DFT (r2SCAN) run on trigonal WGaInO6 (space group P-31c, no. 163), 600 K finished: phonon thermal conductivity = 3.3 W m⁻¹ K⁻¹, isotopically pure κph = 3.3 W m⁻¹ K⁻¹, lattice thermal conductivity at a grain size of 100 nm = 2.6 W m⁻¹ K⁻¹, lattice thermal diffusivity = 0.99 mm²/s, constant-volume heat capacity = 3.35 MJ/(m³ K), heat-capacity-weighted anharmonic phonon linewidth as a percentage of frequency = 6.3
DFT (r2SCAN) run on AgSO4·H2O (space group P-1) (remark: without LO-TO splitting) finished: highest optical phonon frequency at Γ = 3367 cm⁻¹
r2SCAN+rVV10 run on tetragonal BaSeS2 (space group P-42_1m, no. 113), 300 K finished: frequency at 50% cumulative lattice thermal conductivity = 42 cm⁻¹, frequency at 90% cumulative lattice thermal conductivity = 85 cm⁻¹
DFT (r2SCAN) run on cubic Ge3As4 (space group P-43m, no. 215) finished: high-frequency dielectric constant ε∞ = 16.7, ε_ion = 1.18, index of refraction (n) = 4.09, n_max − n_min = 0.000, below-gap reflectance = 0.369, αel = 32.7 Å³ per formula unit
DFT (r2SCAN) run on orthorhombic AuLaO2 (space group Immm, no. 71), 300 K finished: frequency at 50% cumulative lattice thermal conductivity = 41 cm⁻¹, frequency at 90% cumulative lattice thermal conductivity = 129 cm⁻¹
r2SCAN and r2SCAN+rVV10 run on orthorhombic ZrGeTe3Se (space group Cmc2_1, no. 36) finished: low-frequency dielectric constant = 14.3
DFT (r2SCAN) run on huntite-type YGa3B4O12 (space group R32, no. 155), 300 K finished: frequency at 50% cumulative lattice thermal conductivity = 93 cm⁻¹, frequency at 90% cumulative lattice thermal conductivity = 237 cm⁻¹
r2SCAN+rVV10 run on monoclinic SnHgS (space group P2_1/m, no. 11) finished: calculated SOC-corrected band gap = 0.00 eV
DFT (r2SCAN) run on orthorhombic BiZn2O6P (space group Pnma, no. 62) finished: mean Bi on-site force constant = 238 N/m, mean Zn on-site force constant = 152 N/m, mean P on-site force constant = 970 N/m, mean O on-site force constant = 277 N/m
DFT (PBEsol) run on MnCo3Ga4 (space group P4/mmm) finished: ρa(300 K) = 12 micro-ohm cm, resistivity parallel to c at 300 K = 9.6 micro-ohm cm
HSE06+SOC run on tetragonal ZrPbO3 (space group P4mm, no. 99), holes finished: Seebeck coefficient α for a doping density of 1e+18/cm³ at 600 K = 588 μV K⁻¹, Seebeck coefficient α for a doping density of 1e+19/cm³ at 600 K = 391 μV K⁻¹, Seebeck coefficient α for a doping density of 1e+20/cm³ at 600 K = 202 μV K⁻¹, Seebeck coefficient α for a doping density of 1e+21/cm³ at 600 K = 69 μV K⁻¹
r2SCAN+rVV10 and r2SCAN run on monoclinic SnInF3 (space group Cm, no. 8) finished: 44 component of the elastic stiffness tensor in Voigt notation = 11.2 GPa, 55 component of the elastic stiffness tensor in Voigt notation = 14.6 GPa, 66 component of the elastic stiffness tensor in Voigt notation = 6.8 GPa, 15 component of the elastic stiffness tensor in Voigt notation = 2.3 GPa, 25 component of the elastic stiffness tensor in Voigt notation = -19.5 GPa, 35 component of the elastic stiffness tensor in Voigt notation = -1.8 GPa